NbMoSeTe3 (P-6m2), -2.25% uniaxial strain along [1-100] | rev-vdW-DF2 | volume 24.4 Å³ per atom
CaB2S4 (Cccm) | DFT (r2SCAN) | volume 18.0 Å³ per atom
Zn6STe5 (P3m1, #156), +3% biaxial strain in the (10-10) plane | DFT-PBEsol | volume 27.5 Å³ per atom
BeCu2SiS4 (Aem2) | DFT (r2SCAN) | volume 16.6 Å³ per atom